DFT results

1. Rb2TaOCl5 [I4mm, tetragonal]: r²SCAN+rVV10 in-plane (ab) electron effective mass 1.1 m_e
2. Ca2HfSe4 [Pbam]: r²SCAN+rVV10 effective electron mass in the c direction 0.23 m_e, m_e*[100] 1.4 m_e, electron effective mass m_e* along the b direction 4.3 m_e